Calculated properties

compound	space group	functional	result
MgPd2Al2	P4/mbm	DFT (r2SCAN)	nearest neighbours (Pd–Al) 2.56 Å; nearest neighbours (Mg–Al) 2.87 Å
niobium arsenide	Pnma	DFT (r2SCAN)	nearest neighbours (Nb–As) 2.57 Å
PdAu2Bi2Sb2	C2/m	r2SCAN+rVV10	nearest neighbours (Au–Sb) 2.74 Å; nearest neighbours (Pd–Sb) 2.74 Å; nearest neighbours (Pd–Bi) 2.83 Å
RbLiNd2Mo4O16	C2/c	DFT (r2SCAN)	nearest neighbours (Mo–O) 1.73 Å; nearest neighbours (Li–O) 2.03 Å; nearest neighbours (Nd–O) 2.37 Å; nearest neighbours (Rb–O) 2.79 Å
Y6ScMg5	Immm	DFT (r2SCAN)	nearest neighbours (Y–Mg) 3.27 Å; nearest neighbours (Y–Sc) 3.32 Å
Cs3CePu2Te6	C2/m	r2SCAN+rVV10	nearest neighbours (Pu–Te) 3.17 Å; nearest neighbours (Ce–Te) 3.21 Å; nearest neighbours (Cs–Te) 3.79 Å
Na2LiLaBr6	R3	r2SCAN+rVV10	nearest neighbours (Li–Br) 2.72 Å; nearest neighbours (Na–Br) 2.87 Å; nearest neighbours (La–Br) 2.91 Å
Sr2AgAu	Pmc21	DFT (r2SCAN)	nearest neighbours (Ag–Au) 2.90 Å; nearest neighbours (Sr–Au) 3.30 Å
Cd3NpO6	R-3	r2SCAN+U	nearest neighbours (Np–O) 2.07 Å; nearest neighbours (Cd–O) 2.22 Å
Au8Zn2Ge	Cm	DFT (r2SCAN)	nearest neighbours (Au–Ge) 2.62 Å; nearest neighbours (Au–Zn) 2.66 Å
AgPdSe4	P2/m	DFT (r2SCAN)	nearest neighbours (Se–Se) 2.37 Å; nearest neighbours (Pd–Se) 2.51 Å; nearest neighbours (Ag–Se) 2.57 Å
Ca4N2ClF	R-3m	DFT (r2SCAN)	nearest neighbours (Ca–N) 2.41 Å; nearest neighbours (Ca–F) 2.61 Å; nearest neighbours (Ca–Cl) 2.93 Å